Simulation summary

1. La₃YCo₄ intermetallic [Imm2, orthorhombic]: PBEsol energy of mixing from LaCo and YCo in the P63/mmc structure 2.260 meV/atom, Poisson's ratio (Hill average) 0.369, longitudinal speed of sound in a polycrystal 3.875 km/s, transverse speed of sound in a polycrystal 1.768 km/s, elastic Debye temperature 214.7 K